DFT results

We ran LDA on r2SCAN+rVV10 geometries on a free-standing (112) slab of tetragonal (P42/nmc) HfO2 with 8 cation layers (1 oxygen per 36 Å² of each face exchanged for 2 chlorine apiece, indices for lattice parameters 3.6, 3.6 and 5.2 Å) (remark: not checked against measurements) and found that its energy of the crystal that it was cut from relative to the bulk monoclinic (P21/c) phase is 114.6 meV per cation. We ran HSE06 on r2SCAN+rVV10 geometries on a free-standing (112) slab of tetragonal (P42/nmc) ZrO2 with 8 cation layers (O exchanged for NH on both surfaces at 1 per 37 Å² each, indexed to lattice parameters 3.6, 3.6 and 5.2 Å) (remark: not checked against measurements) and found that its energy of the crystal that it was cut from relative to the bulk monoclinic (P21/c) phase is 95.3 meV per cation.